Task: estimate the r²SCAN+rVV10 result for cubic Rb$_{3}$OBr (#221).
Answer: calculated band gap 0.74 eV

Q: What does r²SCAN with spin-orbit coupling give for BaPtGe (P213)?
A: The mean spin splitting at the Fermi level in r2SCAN is 90 meV.